PET-OMat-S+D3(BJ) (machine-learned potential) predicts that K2BaMgP2O8 [#164] (-1.5% (0001) biaxial strain) has an energy relative to the unstrained cell of 4.215 meV/atom and a mean in-plane stress, positive in tension of -3.490 GPa.